DFT results

When MgMn2Se4 (Fd-3m) (on the lattice of MgMn2S4) is calculated with DFT (LDA), the density of states within about 0.4 eV of the Fermi energy is 0.708 states/eV per atom, the spin polarization near the Fermi level is -73.83 % and the largest single-site spin moment (m_max) is 1.916 μ_B. We ran DFT (LDA) on WMoO₄ (Pnc2, orthorhombic) (on the lattice of WTiO4) and found that its density of states within about 0.4 eV of the Fermi energy is 0.400 states/eV per atom.